Calculations on AlH2* dissociating to AlH* + H* on Al/Cu-terminated η2-CuAl(001) (b < c < a) with r2SCAN+rVV10//rev-vdW-DF2 (remark: this method puts whole depositions too far uphill) yield a reaction energy (each species adsorbed separately) of 0.21 eV.
With RPBE//rev-vdW-DF2, we obtain for the reaction CHCCHCHO* + O* → CHCCHCO* + OH* on the Rh(100) surface (remark: not checked against measurements) a reaction energy (each species adsorbed separately) of -0.27 eV.
Calculations on the ligand transfer F* + TaCl5 → Cl* + TaFCl4, which hands Cl to a top Al atom (originally bonded to 3 O and 3 F) on fluorinated α-Al2O3(0001) with 15.3 F/nm² (1.37 nm² surface cell) with ωB97M-V//r2SCAN+rVV10 (remark: not checked against measurements; a surface atom is also pulled from its site) yield a reaction energy (from the separated reactants to the adsorbed products, before desorption) of 1.62 eV.
With optB88-vdW//rev-vdW-DF2, we obtain for the reaction CO2* → CO* + O* on Al/Cu-terminated θ-CuAl2(101) (remark: not checked against measurements) a reaction energy (each species adsorbed separately) of -0.97 eV.
With RPBE//rev-vdW-DF2, we obtain for HCOOH* → HCOO* + H* on Ru(0001) precovered with 2.0 CH2CHCHCH2/nm² (surface cell area 1.02 nm²) (remark: not checked against measurements) a reaction energy (each species adsorbed separately) of -0.88 eV.
Calculations on the reaction TiCpCl* → TiCl* + (Cp)* on Si/Ti-terminated C54-TiSi2(131) (axes a < b < c) with RPBE//rev-vdW-DF2 (remark: this method puts whole depositions too far uphill) yield a reaction energy (each species adsorbed separately) of 0.90 eV.
With rev-vdW-DF2//r2SCAN+rVV10, we obtain for the etch step (*N)2(*NH)SiF + HF(g) + NH3(g) → (*N)(*NH)SiF2 + *NH + NH3(g) (HF breaking the Si-N back bond (to *N), with NH3 as the proton's relay) on amorphous Si3N4 with 4.3 F and 4.3 NH per nm² (at the Si that starts bonded to F at 1.59, N at 1.69, N at 1.80 and N at 1.84 Å, whose 1.84 Å bond breaks, 1.16 nm² cell) (remark: not checked against measurements; its edge-sharing tetrahedra may be unusually reactive; one patch of a glass that a learned potential made; one site of one small amorphous model; the surface is metastable, as it has a lower form) a reaction energy (from the separated reactants to the separated products) of -1.93 eV, a reaction energy (from the separated reactants to the adsorbed products, before desorption) of -2.40 eV and a desorption energy of the gaseous product of 0.47 eV.
With rev-vdW-DF2//r2SCAN+rVV10, we obtain for the reaction O-H* + GaMe2(OiPr) → O-GaMe(OiPr)* + CH4 (first ligand exchange) on hydroxylated β-Ga2O3(010) with 5.8 terminal and 5.8 bridging OH/nm² (1.37 nm² surface cell) (remark: not checked against measurements; a surface atom is also pulled from its site; other bonds change too) a reaction energy (from the separated reactants to the separated products) of -2.09 eV and a desorption energy of the gaseous product of 0.11 eV.